Calculated properties

* AlGaPt₂Fe₂Ti₂ (space group P4̄m2): r²SCAN theoretical band gap with SOC 0.00 eV
* Pd₇SbTe₂ (space group I4/mmm): r²SCAN DOS(EF) 0.50 per eV per atom
* Y2NiSi (space group P21/m): r²SCAN imaginary part of the interband dielectric function at 3 eV 9.7, imaginary part of the interband dielectric function at 5 eV 8.1
* K2Mn(SO4)F3 (space group Pbcn): r2SCAN+U T_ord (mean field) 57 K, paramagnetic Curie temperature θp -57 K, magnon bandwidth W 7.3 meV, maximum magnon velocity 4.0 km s⁻¹